Calculated properties

- the reaction acac* + NH3* → Hacac* + NH2* on Pt(111), Hacac: acetylacetone (enol), acac: acetylacetonate: r2SCAN+rVV10//rev-vdW-DF2 (remark: not checked against measurements) energy change of the surface reaction, each species adsorbed on its own 0.26 eV
- BPSG dielectric containing three boron and two phosphorus atoms per 14 silicon atoms (represented by Si28B6P4O75), reaction P=O + NH3 → P(NH2)-OH of one molecule with one P=O bond, at one 1.45 Å bond picked for a low transition state, with the attacked P bonded to O at 1.45, O at 1.56, O at 1.57 and O at 1.58 Å, and the double bond's O to P at 1.45 Å, the 2nd of 2 such: r2SCAN+rVV10 (remark: this method missed its lab check on reaction energies; the glass is a bond-switching model) reaction energy relative to the gas-phase molecule and the pristine glass (negative = exothermic) 0.35 eV
- *SiCl2F → *SiCl2 + *F on t-WSi2(112) (tetragonal phase, Si-terminated): r2SCAN+rVV10//rev-vdW-DF2 (remark: not checked against measurements) energy change of the surface reaction, each species adsorbed on its own -0.34 eV
- α-cristobalite SiO2(101) with 4.9 single silanols per nm², reaction O-Sn(NMe2)3* → O-SnH(NMe2)2* + MeN=CH2 (β-hydride elimination; following O-H* + Sn(NMe2)4 → O-Sn(NMe2)3* + HNMe2; the grafted Sn is bonded to one O of the surface), 1.63 nm² cell: r2SCAN+rVV10 (remark: not checked against measurements; other bonds change too) reaction energy with products at infinite separation 1.44 eV, energy of reaction to the adsorbed products (desorption not included) 0.47 eV, E_des (product) 0.97 eV
- the reaction MoO2(NH3)Cl2* → MoO2(HCl)(NH2)Cl* on Mo/N-terminated β-Mo2N(001): optB88-vdW//rev-vdW-DF2 (remark: this method puts whole depositions too far uphill) energy change of the surface reaction, each species adsorbed on its own 1.26 eV
- C5H5* → cyclo[CCHCHCHCH]* + H* on Co/Si-terminated CoSi2(110): RPBE//rev-vdW-DF2 (remark: not checked against measurements) energy change of the surface reaction, each species adsorbed on its own 0.31 eV
- CH3NH* dissociation into CH3* and NH* on the Ni/Si-terminated NiSi(111) surface: RPBE//rev-vdW-DF2 (remark: not checked against measurements) energy change of the surface reaction, each species adsorbed on its own -0.77 eV
- otherwise adsorbate-free Si(001) 2×1 surface with one Ge atom in the subsurface directly under the adsorption site, reaction GeH3* → GeH2* + H* (decomposition of an adsorbed fragment; the group's H moves to a surface Si atom that is two bonds from its site, and its Ge atom bonds to a surface Si atom that is three or more bonds from its site) at the two atoms of one dimer (Si-GeH3 and Si-H), in-plane supercell area 2.36 nm²: HSE06-D3(BJ)//r2SCAN+rVV10 (remark: not checked against measurements) ΔE_rxn, product at the best site found -1.02 eV
- the reaction SiIN(CH3)2* → N(CH3)2* + SiI* on Si-terminated C54-TiSi2(111): rev-vdW-DF2 (remark: not checked against measurements) energy change of the surface reaction, each species adsorbed on its own 0.11 eV
- Ta3N5 glass, reaction Ta-N + HF → Ta-F + H-N of one molecule with one Ta-N bond, one bond chosen as representative, 1.91 Å long, coordination 5 N at the attacked Ta and 3 Ta at the leaving N, angles to the bond at that N 118° and 127°: rev-vdW-DF2 on r2SCAN+rVV10 geometries (remark: the same calculation in r2SCAN+rVV10 missed its lab check on reaction energies; a learned potential made the glass; other bonds change too; the search is unsure in glasses with a metal; the molecule splits at another bond first; the attacked bond doesn't fully break) reaction energy relative to the gas-phase molecule and the pristine glass (negative = exothermic) -0.09 eV
- amorphous TiO2 with 4.1 OH/nm², reaction [C4H11O3P]* + Ru(tmm)(CO)3 → [C4H11O3P]Ru(tmm)(CO)2* + CO (Ru(tmm)(CO)3 = tricarbonyl(trimethylenemethane)ruthenium) at a full inhibitor layer of butylphosphonic acid (bound by BuPO3H2 + OH* → PC4H10O3* + H2O; 3.4 per nm²), in-plane cell area 1.46 nm²: optB88-vdW//r2SCAN+rVV10 (remark: not checked against measurements; one patch of a glass that a learned potential made; the separated products may be too high) reaction energy from the separated reactants to the separated products 0.62 eV
- CH3O* → CH3* + O* on Al/Ir-terminated IrAl(110): RPBE//rev-vdW-DF2 (remark: not checked against measurements) energy change of the surface reaction, each species adsorbed on its own -0.27 eV